Relaxed structures from a DFT study of Ru on Al's site in Al7BN8 (Cm)

They can include metastable forms and reference structures, such as a clean host or a free molecule. Learned potentials proposed many of the starting structures, and made any amorphous part.

A periodic cell (Al41B6N48Ru, charge +4, atomic moments summing to 0.9 μB), relaxed in r2SCAN with forces of up to 0.29 eV/Å left:
96
Lattice="9.7657 0 0.0055 4.8829 -9.1373 0.0027 -0.0177 0 -10.5579" pbc="T T T"
Al 5.006 -6.081 -10.532
N 12.892 -6.084 -10.533
N 8.011 -3.058 -10.536
Al 9.89 -3.061 -10.529
Al 0.044 -0.002 -10.528
N 3.148 -0.004 -10.484
N 5.475 -7.636 -9.624
Al 7.331 -7.578 -9.585
N 10.369 -7.594 -9.636
Al 12.368 -7.564 -9.629
Al 2.479 -4.615 -9.62
N 10.367 -4.609 -9.623
N 5.485 -4.534 -9.626
Al 7.363 -4.527 -9.617
Al 2.449 -1.566 -9.586
Al 7.485 -1.581 -9.632
N 5.49 -1.548 -9.643
N 10.357 -1.504 -9.622
N 7.911 -7.737 -7.794
Al 4.952 -7.607 -7.825
Al 9.797 -7.618 -7.759
N 12.79 -7.503 -7.801
N 3.027 -4.713 -7.792
Al 4.938 -4.591 -7.845
Al 9.822 -4.551 -7.842
N 7.911 -4.433 -7.79
N 7.907 -1.644 -7.803
Al 4.915 -1.524 -7.764
Al 9.836 -1.534 -7.822
N 3.031 -1.409 -7.796
N 5.537 -6.093 -6.989
Al 7.371 -6.067 -6.965
N 10.589 -6.094 -7.027
B 12.216 -6.085 -6.988
Al 2.487 -3.077 -6.967
B 7.333 -3.06 -6.991
N 5.706 -3.047 -7.03
N 10.418 -3.048 -6.986
N 0.823 -0.001 -7.01
B 2.434 -0.004 -6.985
N 5.536 -0.002 -6.991
Al 7.38 -0.005 -6.972
N 12.733 -6.1 -5.392
N 7.849 -3.045 -5.394
N 2.977 -0.004 -5.41
Al 4.865 -6.089 -5.279
N 8.032 -6.093 -5.252
Al 9.907 -6.077 -5.262
N 3.149 -3.05 -5.255
Al 5.025 -3.066 -5.264
Al 9.747 -3.054 -5.276
Al 0.118 -0.002 -5.258
Al 4.875 -0.003 -5.263
N 8.015 -0.004 -5.253
Al 12.271 -7.658 -4.37
N 5.485 -7.59 -4.359
Al 7.352 -7.581 -4.416
N 10.386 -7.64 -4.352
N 5.499 -4.602 -4.356
Al 7.379 -4.605 -4.367
Al 2.497 -4.539 -4.37
N 10.382 -4.54 -4.352
Al 2.467 -1.563 -4.419
N 10.366 -1.552 -4.358
N 5.503 -1.501 -4.354
Al 7.388 -1.486 -4.372
Al 9.725 -7.468 -2.669
Al 4.837 -1.675 -2.671
Al 5.037 -7.604 -2.583
Al 4.958 -4.574 -2.593
Al 9.841 -4.568 -2.59
Al 9.92 -1.539 -2.581
N 12.848 -7.799 -2.484
N 7.86 -7.47 -2.524
N 7.921 -4.694 -2.507
N 3.039 -4.453 -2.51
N 2.972 -1.677 -2.527
N 7.966 -1.347 -2.486
Al 2.505 -0.004 -1.754
N 5.237 -0.005 -1.767
B 7.853 -0.003 -1.75
N 5.71 -6.073 -1.721
B 7.313 -6.054 -1.714
N 10.429 -6.102 -1.717
Al 12.275 -6.101 -1.695
B 2.429 -3.091 -1.719
N 10.591 -3.068 -1.719
N 5.547 -3.039 -1.719
Al 7.393 -3.042 -1.698
N 0.677 -0.002 -1.692
N 7.865 -0.003 -0.165
N 7.858 -6.097 -0.108
N 2.976 -3.046 -0.111
Al 9.728 -6.011 -0.038
Al 4.845 -3.131 -0.04
Ru 5.071 0 -0.021

A periodic cell (Al41B6N48Ru, charge -5, atomic moments summing to 1.7 μB), relaxed in r2SCAN with forces of up to 0.25 eV/Å left:
96
Lattice="9.7657 0 0.0055 4.8829 -9.1373 0.0027 -0.0177 0 -10.5579" pbc="T T T"
N 12.875 -6.108 -10.534
Al 4.966 -6.044 -10.537
Al 9.849 -3.098 -10.534
N 7.994 -3.036 -10.537
Al 7.334 -7.583 -9.675
Al 12.287 -7.644 -9.669
Al 2.451 -1.56 -9.677
Al 7.405 -1.498 -9.673
N 5.445 -7.549 -9.609
N 10.478 -7.534 -9.55
N 10.346 -4.633 -9.633
Al 12.223 -4.646 -9.632
N 5.461 -4.508 -9.635
Al 7.339 -4.497 -9.635
N 5.596 -1.607 -9.553
N 10.326 -1.592 -9.605
N 7.92 -7.715 -7.852
Al 9.853 -7.656 -7.868
Al 4.936 -7.588 -7.858
Al 4.951 -4.556 -7.862
Al 9.834 -4.585 -7.86
Al 9.818 -1.553 -7.855
Al 4.971 -1.487 -7.87
N 3.037 -1.427 -7.854
N 12.808 -7.498 -7.757
N 3.031 -4.708 -7.787
N 7.914 -4.436 -7.785
N 7.924 -1.646 -7.761
N 0.796 -0.001 -7.069
B 2.466 -0.003 -7.07
N 5.542 -6.074 -6.994
Al 7.388 -6.108 -6.975
N 10.582 -6.094 -6.976
B 12.215 -6.109 -6.969
N 10.425 -3.068 -6.992
Al 2.506 -3.035 -6.978
N 5.699 -3.046 -6.979
B 7.333 -3.035 -6.972
N 5.527 -0.002 -6.922
Al 7.364 -0.004 -6.942
N 2.958 -0.002 -5.607
N 12.756 -6.091 -5.385
N 7.874 -3.054 -5.389
Al 4.896 -6.098 -5.27
N 8.019 -6.114 -5.251
N 3.136 -3.028 -5.254
Al 9.779 -3.044 -5.267
Al 0.161 -0.002 -5.271
Al 9.889 -6.107 -5.222
Al 5.006 -3.035 -5.225
Al 4.823 -0.004 -5.164
N 8.03 -0.003 -5.224
N 5.544 -7.588 -4.409
Al 2.495 -4.521 -4.351
N 10.427 -1.553 -4.407
Al 7.466 -7.705 -4.288
Al 12.254 -7.651 -4.311
N 10.387 -7.613 -4.322
N 5.492 -4.599 -4.347
Al 7.377 -4.622 -4.35
N 10.376 -4.542 -4.344
N 5.505 -1.53 -4.323
Al 7.373 -1.495 -4.313
Al 2.582 -1.437 -4.293
Al 5.055 -7.588 -2.613
Al 9.809 -4.629 -2.558
Al 4.927 -4.512 -2.561
Al 9.938 -1.554 -2.61
N 8.061 -1.455 -2.551
Al 9.731 -7.768 -2.457
N 12.941 -7.694 -2.546
N 7.805 -7.216 -2.481
N 7.907 -4.607 -2.525
N 3.027 -4.537 -2.526
N 2.921 -1.926 -2.488
Al 4.849 -1.374 -2.459
N 0.701 -0.002 -1.853
Al 2.619 -0.003 -1.925
N 6.03 -0.002 -1.884
B 12.361 -9.134 -1.705
Al 12.257 -6.16 -1.709
N 10.419 -6.133 -1.723
N 5.675 -6.016 -1.716
B 7.31 -6.008 -1.734
B 2.426 -3.133 -1.737
N 10.561 -3.125 -1.711
N 5.536 -3.008 -1.724
Al 7.374 -2.983 -1.713
Ru 4.552 -0.003 -0.25
N 7.85 -6.016 -0.081
N 2.968 -3.125 -0.082
N 8.068 -0.002 -0.131
Al 9.758 -6.213 -0.003
Al 4.875 -2.929 -0.004
Al 0.291 -0.003 -0.042
N 2.53 -0.004 -0.004

A periodic cell (Al41B6N48Ru, charge -4, atomic moments summing to 1 μB), relaxed in r2SCAN with forces of up to 0.25 eV/Å left:
96
Lattice="9.7657 0 0.0055 4.8829 -9.1373 0.0027 -0.0177 0 -10.5579" pbc="T T T"
Al 4.993 -6.062 -10.539
N 12.898 -6.109 -10.54
Al 9.869 -3.091 -10.535
N 8.009 -3.036 -10.542
N 2.688 -0.017 -10.45
Al 12.28 -7.629 -9.656
N 10.342 -4.644 -9.658
Al 12.219 -4.64 -9.669
N 5.467 -4.516 -9.651
Al 7.344 -4.511 -9.671
Al 7.371 -1.516 -9.666
N 5.456 -7.579 -9.601
Al 7.347 -7.604 -9.641
Al 2.463 -1.552 -9.629
N 10.339 -1.576 -9.597
N 10.481 -7.513 -9.493
N 5.57 -1.644 -9.507
Al 4.945 -4.553 -7.883
Al 9.828 -4.593 -7.887
N 7.91 -7.733 -7.776
Al 4.938 -7.591 -7.849
Al 9.845 -7.645 -7.838
N 3.021 -4.709 -7.813
N 7.906 -4.437 -7.811
N 7.918 -1.643 -7.757
Al 9.813 -1.555 -7.85
Al 4.958 -1.501 -7.845
N 3.025 -1.412 -7.769
N 12.81 -7.502 -7.748
N 5.526 -6.067 -6.996
Al 7.369 -6.074 -6.998
N 10.577 -6.09 -6.966
B 12.199 -6.118 -6.975
Al 2.484 -3.071 -6.996
N 5.693 -3.052 -6.967
N 10.407 -3.077 -6.995
B 7.313 -3.026 -6.979
N 0.806 -0.004 -7.024
B 2.447 -0.008 -6.999
N 5.524 -0.005 -6.927
Al 7.36 -0.004 -6.947
N 12.724 -6.106 -5.378
N 7.841 -3.035 -5.384
N 2.976 -0.002 -5.39
Al 4.854 -6.089 -5.283
N 8.007 -6.057 -5.284
N 3.124 -3.082 -5.283
Al 9.736 -3.05 -5.282
Al 0.102 -0.002 -5.263
Al 9.88 -6.097 -5.22
Al 4.997 -3.04 -5.221
Al 4.877 -0.002 -5.208
N 7.987 -0.003 -5.213
N 5.506 -7.585 -4.425
Al 7.375 -7.553 -4.396
N 5.485 -4.606 -4.355
Al 7.365 -4.591 -4.357
Al 2.482 -4.548 -4.357
N 10.368 -4.53 -4.354
Al 2.495 -1.585 -4.394
N 10.391 -1.555 -4.419
Al 12.219 -7.659 -4.286
N 10.329 -7.625 -4.304
N 5.447 -1.514 -4.301
Al 7.337 -1.484 -4.288
Al 5.071 -7.605 -2.606
N 7.795 -7.348 -2.601
Al 9.828 -4.596 -2.569
Al 4.946 -4.531 -2.569
N 2.919 -1.781 -2.596
Al 9.955 -1.531 -2.601
N 12.97 -7.674 -2.549
N 7.923 -4.66 -2.538
N 3.045 -4.473 -2.539
N 8.089 -1.469 -2.55
Al 9.782 -7.697 -2.384
Al 4.897 -1.426 -2.38
N 6.102 -0.001 -2.017
N 5.619 -9.135 -1.786
B 7.305 -6.08 -1.773
B 2.426 -3.057 -1.773
Al 7.534 -9.13 -1.716
N 10.466 -6.07 -1.745
Al 12.293 -6.121 -1.712
N 5.696 -6.048 -1.736
N 5.572 -3.052 -1.729
N 10.585 -3.082 -1.728
Al 7.405 -3.016 -1.713
B 7.515 -0.006 -1.742
Ru 9.654 -9.087 -0.38
N 7.835 -6.06 -0.117
N 2.967 -3.084 -0.112
N 8.031 -0.007 -0.119
Al 9.746 -6.285 -0.046
Al 4.875 -2.912 -0.018
Al 0.193 -0.009 -0.013

A periodic cell (Al41B6N48Ru, charge +3, atomic moments summing to 1.7 μB), relaxed in r2SCAN with forces of up to 0.27 eV/Å left:
96
Lattice="9.7657 0 0.0055 4.8829 -9.1373 0.0027 -0.0177 0 -10.5579" pbc="T T T"
Al 5.101 -0.023 -10.554
N 12.91 -6.105 -10.534
Al 9.884 -3.052 -10.531
N 8.009 -3.043 -10.539
N 3.135 -0.025 -10.527
Ru 7.487 -7.566 -9.65
N 10.383 -7.595 -9.661
Al 12.279 -7.596 -9.651
N 5.549 -7.633 -9.632
Al 2.496 -4.615 -9.629
N 10.375 -4.593 -9.617
N 5.493 -4.547 -9.63
Al 7.352 -4.449 -9.583
Al 2.445 -1.553 -9.589
N 5.459 -1.557 -9.62
Al 7.356 -1.562 -9.633
N 10.355 -1.494 -9.613
N 8.061 -7.377 -7.967
Al 9.987 -7.572 -7.862
Al 4.936 -4.587 -7.851
Al 4.964 -7.64 -7.784
N 12.822 -7.536 -7.813
N 3.037 -4.726 -7.789
Al 9.831 -4.555 -7.841
N 7.913 -4.366 -7.778
N 7.882 -1.651 -7.791
Al 9.777 -1.585 -7.848
Al 4.943 -1.522 -7.832
N 2.991 -1.429 -7.732
N 10.391 -9.122 -7.004
N 5.54 -6.105 -6.992
N 10.621 -6.067 -6.999
B 12.233 -6.063 -6.961
N 5.682 -3.052 -7.009
N 10.412 -3.059 -6.973
B 7.32 -3.023 -6.985
N 0.833 -0.08 -6.978
Al 7.363 -0.02 -6.972
Al 7.35 -5.93 -6.948
Al 2.477 -3.133 -6.94
B 2.299 -0.434 -6.763
N 12.739 -6.11 -5.393
N 7.846 -3.052 -5.393
N 2.942 -0.087 -5.412
Al 4.864 -6.107 -5.266
N 8.015 -6.114 -5.271
Al 9.894 -6.105 -5.252
Al 9.743 -3.065 -5.257
Al 4.867 -0.029 -5.283
N 7.99 -0.021 -5.252
N 3.122 -3.081 -5.231
Al 4.998 -3.065 -5.249
Al 0.079 -0.034 -5.211
N 10.346 -7.663 -4.367
Al 12.232 -7.666 -4.372
N 5.482 -7.615 -4.366
Al 7.348 -7.612 -4.416
N 5.492 -4.614 -4.361
Al 7.367 -4.606 -4.379
N 5.473 -1.514 -4.358
Al 7.352 -1.509 -4.359
Al 2.477 -4.566 -4.35
N 10.363 -4.563 -4.348
Al 2.473 -1.63 -4.308
N 10.366 -1.573 -4.33
Al 4.926 -7.647 -2.597
Al 9.834 -7.612 -2.592
Al 9.837 -4.591 -2.579
Al 4.935 -4.548 -2.595
Al 4.956 -1.551 -2.581
Al 9.816 -1.535 -2.564
N 12.786 -7.763 -2.526
N 7.897 -7.486 -2.546
N 7.903 -4.732 -2.531
N 3.026 -4.452 -2.504
N 3.036 -1.661 -2.484
N 7.906 -1.406 -2.515
B 7.28 -6.097 -1.938
N 5.71 -6.105 -1.773
Al 2.471 -0.01 -1.763
N 5.698 -0.009 -1.754
B 7.337 -0.014 -1.753
N 10.423 -6.105 -1.72
Al 12.269 -6.111 -1.71
B 2.44 -3.069 -1.705
N 5.535 -3.059 -1.709
Al 7.369 -3.059 -1.702
N 10.581 -3.06 -1.721
N 0.649 -0.007 -1.712
N 7.896 -6.042 -0.119
N 2.974 -3.05 -0.094
N 7.86 -0.01 -0.112
Al 9.865 -6.07 0
Al 5.019 -6.041 -0.022
Al 4.873 -3.05 -0.001
Al 9.743 -0.053 -0.019

A periodic cell (Al41B6N48Ru, charge -2, atomic moments summing to 0.9 μB), relaxed in r2SCAN with forces of up to 0.13 eV/Å left:
96
Lattice="9.7657 0 0.0055 4.8829 -9.1373 0.0027 -0.0177 0 -10.5579" pbc="T T T"
Al 5.06 -6.103 -10.545
N 12.899 -6.113 -10.531
Al 4.884 -3.056 -10.55
N 7.998 -3.062 -10.511
Al 9.863 -3.065 -10.541
Al 2.481 -1.5 -9.727
N 10.37 -1.512 -9.661
N 5.526 -7.618 -9.64
N 10.274 -7.603 -9.617
Al 12.221 -7.584 -9.64
Al 7.386 -4.659 -9.607
Al 2.49 -4.624 -9.65
N 10.376 -4.597 -9.628
N 5.485 -4.544 -9.636
Al 7.38 -1.562 -9.65
N 5.504 -1.55 -9.628
Ru 7.738 -7.43 -9.464
Al 4.972 -7.583 -7.901
Al 4.965 -4.58 -7.864
Al 9.797 -4.577 -7.862
Al 9.811 -1.565 -7.892
Al 4.954 -1.499 -7.855
N 3.01 -1.415 -7.855
Al 9.812 -7.65 -7.779
N 12.794 -7.489 -7.801
N 3.037 -4.7 -7.802
N 7.918 -1.613 -7.809
N 7.904 -4.321 -7.746
N 7.96 -7.935 -7.449
B 2.356 -0.059 -7.317
Al 7.399 -6.106 -7.116
N 0.821 -0.036 -7.082
Al 12.277 -9.133 -6.965
N 5.543 -6.091 -7.004
N 10.594 -6.094 -7.008
B 12.225 -6.09 -6.998
Al 2.49 -3.055 -6.991
N 10.422 -3.055 -7.007
N 5.684 -3.028 -7.015
B 7.352 -3.02 -7.004
N 5.558 -0.026 -6.941
N 12.769 -6.093 -5.408
N 7.875 -3.01 -5.411
N 12.954 -9.135 -5.254
Al 4.904 -6.089 -5.297
N 8.017 -6.074 -5.312
Al 9.887 -6.093 -5.26
N 3.139 -3.051 -5.269
Al 9.767 -3.055 -5.287
Al 5.018 -3.031 -5.259
Al 0.204 -0.012 -5.277
Al 4.869 -0.015 -5.201
N 3.069 -0.045 -4.971
N 5.511 -7.583 -4.384
Al 7.409 -7.567 -4.36
N 10.429 -7.62 -4.358
Al 12.294 -7.644 -4.371
N 5.502 -4.586 -4.381
Al 7.386 -4.579 -4.435
Al 2.515 -4.55 -4.378
N 10.407 -4.547 -4.373
N 10.381 -1.573 -4.354
Al 7.419 -1.486 -4.352
Al 2.506 -1.6 -4.288
N 5.556 -1.522 -4.332
Al 4.976 -7.624 -2.603
Al 9.847 -7.594 -2.591
Al 4.972 -4.554 -2.596
N 7.941 -4.624 -2.635
Al 9.847 -4.582 -2.597
Al 4.957 -1.546 -2.573
Al 9.851 -1.519 -2.572
N 12.83 -7.748 -2.527
N 7.933 -7.428 -2.536
N 3.061 -4.472 -2.537
N 3.039 -1.74 -2.486
N 7.942 -1.391 -2.499
Al 7.402 -9.121 -1.757
N 5.691 -6.085 -1.782
B 7.366 -6.063 -1.784
N 5.559 -9.135 -1.742
N 10.616 -9.134 -1.749
N 10.455 -6.093 -1.722
Al 12.291 -6.104 -1.703
B 2.478 -3.053 -1.711
N 5.56 -3.051 -1.709
Al 7.404 -3.065 -1.694
N 10.594 -3.059 -1.731
B 7.363 -0.001 -1.734
N 7.895 -5.879 -0.39
N 12.767 -9.127 -0.109
N 2.998 -3.095 -0.118
N 3.193 -0.128 -0.113
Al 4.944 -9.105 0.001
Al 9.716 -6.059 -0.022
Al 5.004 -0.033 -0.01

A periodic cell (Al41B6N48Ru, charge -3, atomic moments summing to 1.9 μB), relaxed in r2SCAN with forces of up to 0.14 eV/Å left:
96
Lattice="9.7657 0 0.0055 4.8829 -9.1373 0.0027 -0.0177 0 -10.5579" pbc="T T T"
Al 4.918 -9.135 -10.543
Al 5.05 -6.096 -10.509
Al 9.719 -6.108 -10.51
N 12.91 -6.072 -10.549
N 8.022 -3.064 -10.5
Al 9.885 -3.061 -10.514
Al 4.879 -3.03 -10.544
Al 5.032 -0.008 -10.533
Al 2.531 -1.529 -9.699
N 5.581 -1.548 -9.665
N 5.315 -7.646 -9.613
N 10.481 -7.622 -9.646
Al 12.358 -7.591 -9.64
Al 2.507 -4.603 -9.646
Al 7.391 -4.649 -9.57
N 10.399 -4.588 -9.619
N 5.475 -4.52 -9.623
Al 7.429 -1.554 -9.64
N 10.401 -1.507 -9.628
Ru 7.676 -7.32 -9.403
N 3.184 -1.83 -8.034
Al 4.966 -7.561 -7.851
Al 9.769 -7.615 -7.881
Al 9.805 -4.568 -7.859
Al 4.97 -1.564 -7.911
N 3.025 -4.795 -7.778
Al 4.947 -4.559 -7.85
N 7.974 -1.57 -7.789
Al 9.902 -1.51 -7.837
N 12.799 -7.491 -7.746
N 7.925 -4.259 -7.71
N 7.942 -7.859 -7.386
Al 7.392 -6.028 -7.133
Al 12.241 -9.121 -6.974
N 5.533 -6.055 -6.965
N 10.579 -6.099 -7.006
B 12.217 -6.119 -7.016
Al 2.511 -3.136 -7.021
N 5.737 -3.027 -6.99
B 7.365 -3 -6.976
N 10.433 -3.05 -6.975
N 5.519 -0.026 -7.015
N 5.698 -9.093 -6.913
B 7.196 -8.818 -6.647
N 12.746 -6.095 -5.361
N 7.869 -2.981 -5.364
Al 9.729 -9.119 -5.302
Al 4.875 -6.069 -5.267
Al 9.857 -6.082 -5.275
N 7.987 -6.036 -5.288
N 3.118 -3.048 -5.265
Al 4.995 -3.017 -5.268
Al 9.757 -3.042 -5.271
N 2.926 -0.005 -5.268
Al 4.952 -9.123 -5.192
N 12.861 -9.121 -5.223
N 10.358 -7.627 -4.364
N 5.483 -4.559 -4.361
Al 2.489 -4.545 -4.373
Al 7.364 -4.549 -4.414
N 10.379 -4.543 -4.356
N 5.47 -1.472 -4.353
N 5.487 -7.567 -4.339
Al 12.237 -7.625 -4.345
Al 7.372 -7.512 -4.341
Al 2.464 -1.583 -4.338
Al 7.352 -1.473 -4.334
N 10.353 -1.546 -4.334
Al 4.961 -7.607 -2.556
Al 9.838 -7.596 -2.57
N 7.932 -7.473 -2.55
N 7.915 -4.632 -2.613
Al 9.824 -4.586 -2.572
Al 4.951 -4.543 -2.579
Al 4.942 -1.523 -2.564
N 12.815 -7.734 -2.518
N 3.04 -4.453 -2.549
N 3.031 -1.666 -2.54
Al 9.84 -1.515 -2.549
N 7.927 -1.4 -2.506
N 5.696 -6.066 -1.752
B 7.353 -6.009 -1.758
N 5.561 -9.13 -1.724
Al 7.407 -9.112 -1.687
N 10.615 -9.131 -1.75
N 10.441 -6.092 -1.711
Al 12.273 -6.087 -1.692
B 2.471 -3.062 -1.717
Al 7.396 -3.059 -1.668
N 10.582 -3.054 -1.73
N 5.552 -3.037 -1.717
B 7.359 -0.009 -1.705
N 7.924 -5.862 -0.384
N 2.994 -3.09 -0.201
N 7.913 -0.018 -0.153
N 3.225 -0.107 -0.049

A periodic cell (Al41B6N48Ru, charge -3), relaxed in r2SCAN with forces of up to 0.45 eV/Å left:
96
Lattice="9.7657 0 0.0055 4.8829 -9.1373 0.0027 -0.0177 0 -10.5579" pbc="T T T"
Al 4.966 -9.072 -10.512
Al 5.072 -6.08 -10.524
N 12.907 -6.1 -10.524
N 8.026 -3.051 -10.502
Al 4.885 -3.024 -10.539
Al 9.887 -3.037 -10.514
Al 4.976 -0.01 -10.532
Al 2.52 -1.532 -9.69
N 5.581 -1.527 -9.662
N 5.551 -7.577 -9.593
N 10.279 -7.57 -9.615
Al 12.215 -7.565 -9.622
Al 7.408 -4.678 -9.582
Al 2.519 -4.592 -9.638
N 10.408 -4.57 -9.628
N 5.48 -4.515 -9.623
Al 7.435 -1.54 -9.635
N 10.388 -1.482 -9.619
Ru 7.806 -7.259 -9.394
N 3.195 -1.873 -8.049
Al 4.991 -7.578 -7.856
Al 9.784 -4.588 -7.869
Al 4.971 -1.574 -7.906
Al 9.746 -7.642 -7.786
N 12.797 -7.511 -7.783
N 3.033 -4.81 -7.773
Al 4.963 -4.567 -7.847
N 7.97 -1.579 -7.786
Al 9.891 -1.528 -7.828
N 7.912 -4.259 -7.711
N 7.938 -7.972 -7.383
Al 7.416 -6.081 -7.186
N 5.547 -6.075 -6.976
N 10.589 -6.112 -6.998
B 12.224 -6.123 -7.015
Al 2.511 -3.156 -7.019
N 10.433 -3.07 -6.979
N 5.739 -3.031 -6.987
B 7.364 -3.003 -6.975
N 5.534 -0.047 -6.99
Al 7.373 0.001 -6.97
N 5.681 -9.124 -6.902
B 7.188 -8.88 -6.619
N 12.752 -6.108 -5.373
N 7.872 -2.981 -5.369
Al 4.884 -6.081 -5.283
N 7.995 -6.055 -5.313
Al 9.86 -6.084 -5.268
N 3.117 -3.056 -5.263
Al 4.995 -3.02 -5.27
Al 9.757 -3.046 -5.273
Al 4.848 0 -5.28
Al 4.95 -9.135 -5.183
N 12.861 -9.125 -5.215
N 2.929 -0.027 -5.228
Al 7.361 -4.556 -4.45
N 10.36 -7.631 -4.359
Al 7.369 -7.52 -4.355
Al 2.496 -4.555 -4.378
N 5.481 -4.568 -4.375
N 10.388 -4.546 -4.362
N 5.484 -7.574 -4.343
Al 12.237 -7.628 -4.347
Al 2.459 -1.601 -4.322
N 10.348 -1.556 -4.321
N 5.476 -1.485 -4.337
Al 7.358 -1.479 -4.323
N 7.915 -4.604 -2.656
Al 4.951 -7.601 -2.566
Al 9.831 -7.586 -2.569
N 7.928 -7.47 -2.567
Al 9.824 -4.567 -2.588
N 3.042 -4.453 -2.551
Al 4.951 -4.532 -2.592
Al 4.942 -1.518 -2.554
N 12.806 -7.729 -2.517
N 3.029 -1.67 -2.531
Al 9.833 -1.503 -2.535
N 7.922 -1.374 -2.486
N 5.68 -6.058 -1.781
B 7.348 -5.997 -1.822
N 5.55 -9.112 -1.715
Al 7.397 -9.099 -1.692
N 10.61 -9.113 -1.728
B 12.24 -9.12 -1.688
N 10.45 -6.076 -1.727
Al 12.284 -6.08 -1.688
B 2.474 -3.057 -1.716
Al 7.396 -3.054 -1.669
N 5.552 -3.033 -1.715
N 10.583 -3.044 -1.729
N 7.9 -5.831 -0.466
N 2.998 -3.093 -0.202
N 12.798 -9.093 -0.101
N 3.19 -0.127 -0.057
Al 9.7 -6.025 -0.014

A periodic cell (Al41B6N48Ru, charge -4, atomic moments summing to 0.9 μB), relaxed in r2SCAN with forces of up to 0.30 eV/Å left:
96
Lattice="9.7657 0 0.0055 4.8829 -9.1373 0.0027 -0.0177 0 -10.5579" pbc="T T T"
Al 9.893 -9.13 -10.534
Al 9.664 -6.152 -10.48
Al 5.03 -6.081 -10.539
N 12.887 -6.057 -10.541
N 7.983 -3.075 -10.49
Al 9.846 -3.083 -10.523
Al 4.865 -3.035 -10.535
N 5.257 -7.64 -9.678
N 10.364 -1.518 -9.67
Al 2.484 -1.443 -9.726
N 10.489 -7.636 -9.622
Al 12.366 -7.586 -9.635
Al 7.367 -4.702 -9.554
Al 2.465 -4.605 -9.636
N 10.357 -4.607 -9.614
N 5.463 -4.524 -9.622
Al 7.373 -1.563 -9.645
N 5.508 -1.544 -9.624
Ru 7.579 -7.413 -9.281
Al 5.003 -7.547 -7.899
Al 9.77 -4.572 -7.852
Al 4.948 -1.46 -7.854
Al 9.807 -1.53 -7.897
N 3.024 -1.421 -7.897
Al 9.785 -7.601 -7.846
N 3.029 -4.666 -7.79
Al 4.953 -4.554 -7.847
N 7.915 -1.57 -7.807
N 12.81 -7.434 -7.746
N 7.887 -4.263 -7.71
B 7.223 -9.088 -7.569
N 8.012 -7.938 -7.234
Al 7.392 -6.111 -7.131
N 0.801 -0.008 -7.099
Al 12.275 -9.084 -6.961
N 10.598 -6.067 -6.992
B 12.221 -6.078 -6.992
N 5.52 -6.047 -6.963
Al 2.484 -3.01 -6.999
N 5.671 -2.994 -7.004
B 7.344 -2.99 -6.993
N 10.411 -3.031 -7.004
N 10.443 -9.127 -6.938
N 12.769 -6.062 -5.372
N 7.873 -2.976 -5.395
Al 5.105 -9.122 -5.29
Al 4.897 -6.059 -5.268
Al 9.877 -6.074 -5.257
N 8.012 -6.02 -5.282
N 3.127 -3.023 -5.261
Al 5.009 -2.999 -5.253
Al 9.763 -3.034 -5.282
Al 9.747 -9.108 -5.198
N 12.959 -9.107 -5.241
N 3.122 -0.01 -4.761
N 5.512 -7.56 -4.37
Al 12.298 -7.617 -4.354
Al 2.504 -4.526 -4.366
N 5.495 -4.547 -4.359
Al 7.382 -4.54 -4.411
N 10.397 -4.524 -4.354
N 10.379 -1.552 -4.352
N 10.439 -7.583 -4.34
Al 7.411 -7.517 -4.335
Al 2.502 -1.581 -4.256
N 5.556 -1.499 -4.327
Al 7.413 -1.458 -4.349
Al 4.976 -7.607 -2.587
Al 9.831 -7.577 -2.576
N 7.934 -4.588 -2.613
Al 9.828 -4.582 -2.568
Al 4.959 -4.541 -2.578
Al 4.941 -1.525 -2.569
Al 9.85 -1.518 -2.569
N 12.832 -7.731 -2.513
N 7.918 -7.38 -2.507
N 3.048 -4.466 -2.531
N 3.027 -1.754 -2.459
N 7.941 -1.391 -2.503
N 5.567 -9.131 -1.754
N 10.606 -9.126 -1.751
N 5.686 -6.065 -1.766
Al 7.418 -9.095 -1.749
B 7.365 -6.07 -1.732
N 10.429 -6.087 -1.683
Al 12.262 -6.091 -1.687
Al 7.393 -3.053 -1.671
N 10.579 -3.056 -1.716
B 2.472 -3.041 -1.68
N 5.546 -3.034 -1.698
B 7.353 -0.01 -1.715
N 7.882 -5.904 -0.345
N 7.884 -0.032 -0.158
N 2.979 -3.08 -0.114
N 3.225 -0.1 -0.116
Al 0.026 -0.003 -0.028
